First-principles data

Calculations on C on Si's site near the interface of nitrided SiO2 on the polar faces of 4H-SiC (0.9 Å into the amorphous SiO2 from interface 2, the C face, (000-1), of 4H-SiC against nitrided SiO2, at a site bonded to 1 C + 3 O) with DFT-HSE06 (remark: one site in one model; a metastable level; includes a wider rearrangement of the stack; not converged with the cell's size; its depth differs with its charge; this method missed its lab check; includes rebonding) yield an E_vert(+2 → +1) − E_V in 4H-SiC of 3.32 eV, an ionic relaxation energy in charge state +1 after a vertical transition from charge state +2 of 3.18 eV and a mass-weighted displacement ΔQ between charge states +2 and +1 of 11.8 amu^½ Å.